DFT (r2SCAN) run on LaAgPb (#186) finished: net moment = 0.0 μB per atom
DFT (r2SCAN) run on ScCo₃Si₂ (#191) finished: net moment = 0.0 μB per atom
DFT (r2SCAN) run on Ca₅(AsO₄)₃Cl (#173) finished: net moment = 0.0 μB per atom
r²SCAN+rVV10 run on BaSiTeO₆ (#149) finished: net moment = 0.0 μB per atom
DFT (r2SCAN) run on Y3WO7 (C2221) (remark: the magnetic order is undecided) finished: net moment = 0.1 μB per atom
DFT (r2SCAN) run on Ti₃InO (#221) (remark: the magnetic order is undecided) finished: net moment = 0.6 μB per atom
r²SCAN+rVV10 run on Li₂HgSiO₄ (#31) finished: net moment = 0.0 μB per atom
r²SCAN+U run on Fe₉Ga₇O₂₄ (#1) finished: net moment = 0.0 μB per atom
hybrid DFT (HSE06) run on HfZrO4 (P21/c) finished: net moment = 0.0 μB per atom
DFT (r2SCAN) run on Gd4O4Se3 (Amm2) finished: net moment = 0.0 μB per atom
HSE06+D3 run on Ga2SiSe (I-42d) finished: net moment = 0.0 μB per atom
DFT (r2SCAN) run on KAg₇Cd₄Ge₄S₁₆ (#1) finished: net moment = 0.0 μB per atom